crystal & symmetry & theory & result \\
\hline
Ga$_{2}$La$_{5}$ & C2/c & r2SCAN & site moments (Ga) -0.05 μB \\
La$_{4}$GeBi$_{2}$ & I$\bar{4}$2d & r²SCAN+rVV10 & site moments (La) 0.16 μB; site moments (Ge) -0.04 μB \\